DFT results

Hf4Mn2Ir4NiPtAl4 in I-42m by hybrid DFT (HSE06) → formation energy -0.77 eV per atom